At the r2SCAN with independent particles and HSE06's gap, where absorption reaches 1 per μm level, thortveitite-type In2Si2O7 (gap: HSE06, wavelength: 589, thickness: 500) (remark: by direct transitions alone, 0.21 eV above the indirect gap) shows a photon energy at which the absorption coefficient reaches 1 μm⁻¹ of 4.93 eV.

According to r2SCAN with independent particles and HSE06's gap, where absorption reaches 1 per μm, KLaO2 [R-3m] (gap: HSE06, wavelength: 589, thickness: 500) has a photon energy at which the absorption coefficient reaches 1 μm⁻¹ of 5.25 eV.

According to r2SCAN with independent particles and HSE06's gap, where absorption reaches 1 per μm, Ca2CdAsP [Cmc21] (gap: HSE06, wavelength: 589, thickness: 500) has a photon energy at which the absorption coefficient reaches 1 μm⁻¹ of 2.00 eV.

According to r2SCAN with independent particles and G0W0's gap, where absorption reaches 1 per μm, perovskite CsCaH3 [Pm-3m] (gap: G0W0, wavelength: 589, thickness: 500) has a photon energy at which the absorption coefficient reaches 1 μm⁻¹ of 5.90 eV.

At the r2SCAN with independent particles and HSE06's gap, where absorption reaches 1 per μm level, AlSiP [Pnma] (gap: HSE06, wavelength: 589, thickness: 500) (remark: by direct transitions alone, 0.78 eV above the indirect gap) shows a photon energy at which the absorption coefficient reaches 1 μm⁻¹ of 2.29 eV.

According to r2SCAN with independent particles and HSE06's gap, where absorption reaches 1 per μm, LiBO2 [Pna21] (gap: HSE06, wavelength: 589, thickness: 500) (remark: by direct transitions alone, 0.47 eV above the indirect gap) has a photon energy at which the absorption coefficient reaches 1 μm⁻¹ of 10.51 eV.

According to r2SCAN with independent particles and HSE06's gap, where absorption reaches 1 per μm, Ag7ZrF15 [Cm] (gap: HSE06, wavelength: 808, thickness: 500) (remark: by direct transitions alone, 0.06 eV above the indirect gap) has a photon energy at which the absorption coefficient reaches 1 μm⁻¹ of 1.21 eV.

At the r2SCAN with independent particles and r2SCAN's gap, where absorption reaches 1 per μm level, Sr2AsI [R-3m] (gap: own, wavelength: 450, thickness: 500) (remark: by direct transitions alone, 0.14 eV above the indirect gap) shows a photon energy at which the absorption coefficient reaches 1 μm⁻¹ of 1.98 eV.